{"compound": "ordered Ge2.5Si0.5N4", "space_group": "Pm, monoclinic", "system": "under 20 GPa", "method": "PBE", "CBM effective mass [m₀]": 0.33}
{"compound": "cubic double perovskite ScPb2SbO6", "method": "r2SCAN+rVV10", "CBM effective mass [m₀]": 0.31}
{"compound": "Zr2SiGeO8", "space_group": "Cm, monoclinic", "method": "BLYP", "CBM effective mass [m₀]": 1.18}
{"compound": "TlGaTeSe", "space_group": "Amm2", "method": "r2SCAN", "CBM effective mass [m₀]": 0.52}
{"compound": "BiOBr", "space_group": "P4/nmm, tetragonal", "system": "at the lattice parameters of BiOCl", "method": "LDA", "CBM effective mass [m₀]": 0.46}
{"compound": "YScAl2O6", "space_group": "P-3m1", "system": "-0.5% biaxial strain in the (10-10) plane", "method": "PBE", "CBM effective mass [m₀]": 0.42}
{"compound": "InGa2AlO6", "space_group": "Cm", "method": "mBJ", "CBM effective mass [m₀]": 0.36}
{"compound": "ilmenite NaBiO3", "space_group": "R-3", "method": "PBEsol", "CBM effective mass [m₀]": 0.35}
{"compound": "TiO2 (titanium oxide)", "space_group": "Fm-3m, cubic", "system": "at the lattice parameters of ZrO2", "method": "PBEsol", "CBM effective mass [m₀]": 0.88, "lab value": "unstrained TiO2 (anatase, I41/amd): electron mass = 1 m_e (approximate)"}
{"compound": "La2CrO6", "space_group": "I-42m", "method": "PBE", "remark": "doubtful", "CBM effective mass [m₀]": 1.57}
{"compound": "Ge2SiN4", "space_group": "R3m", "method": "PBEsol", "CBM effective mass [m₀]": 0.37}
{"compound": "RbNaLi2O2", "space_group": "Pmn21", "system": "+1.2% uniaxial strain along [001]", "method": "r2SCAN", "CBM effective mass [m₀]": 0.49}
{"compound": "Mg2Zn3O5", "space_group": "Cm", "method": "r2SCAN", "CBM effective mass [m₀]": 0.28}
{"compound": "TaSbO5", "space_group": "Amm2", "method": "LDA", "CBM effective mass [m₀]": 0.47}
{"compound": "scheelite-type BiAsO4", "system": "+2% (001) biaxial strain, out-of-plane dimension fixed", "method": "AM05", "CBM effective mass [m₀]": 0.54}
{"compound": "SnWO5 (tin tungsten oxide)", "space_group": "Pm, monoclinic", "method": "PBEsol", "remark": "doubtful: the gap is so narrow that the bands may be inverted", "CBM effective mass [m₀]": 0.43}